First-principles data

Calculations on the vacancy–magnesium complex (v_O–Mg_Si) in α-quartz SiO2 (space group P3_221) (total spin moment of 0 μB in the 0 charge state and 1 μB in the -1 charge state, with a metastable structure in the 0 charge state) with HSE06 + one-dimensional multiphonon theory (remark: it has rearranged away from the named sites; the carrier changes its orbital on the way; one vibration describes it poorly; other routes probably dominate; such values missed their lab check badly, and real capture can be far faster) yield a direct multiphonon hole capture cross-section at room temperature, charge state -1 of 9.3e-20 cm², a direct multiphonon hole capture cross-section at 150 K, charge state -1 of 4.4e-20 cm², a direct multiphonon hole capture cross-section at 450 K, charge state -1 of 2.8e-19 cm², a hole trapping coefficient at room temperature via direct multiphonon emission, trap charge state -1 prior to capture of 5.3e-13 cm³/s and a local Arrhenius activation energy of the cross-section for capturing a hole at charge -1, near 300 K of 0.05 eV.
Calculations on Ni at the Σ5 (310)[001] symmetric tilt grain boundary in fcc Al (interstitial, 3.96 solute atoms per nm²) with PBEsol + Landauer transport (remark: the same calculation in r2SCAN missed its lab check on pure metals' clean boundaries; may not be converged) yield a RA_doped − RA_clean of 0.099 fΩ m², an ASR (area-specific resistance) of 0.417 fΩ m², a mean probability of electron backscattering at the interface of 38.7 % and a ballistic Landauer conductance per unit area of 0.9288 ×10¹⁵ S/m².
With CCSD(T)//ωB97X-D3(BJ), we obtain for the gas-phase proton-transfer reaction SiHCl2NH2 + NH3 → SiHCl(NH2)2 + HCl a heat of reaction ΔH at 298 K of 23.4 kJ mol⁻¹.
Calculations on Ga on Si's site next to interstitial Cr in diamond cubic Si (space group Fd-3m) (charge +1, spin 2, about Cs symmetry, nucleus: Si with 4 Si at 2.33 to 2.42 Å and 1 Cr at 2.52 Å, 2.52 Å from the atom with the most spin, mean of 2 alike) with HSE (remark: the isotropic part lacks core polarization) yield a ²⁹Si a_iso of 7.73 MHz and a ²⁹Si dipolar hyperfine coupling T (A∥ = a_iso + 2T) of 0.97 MHz.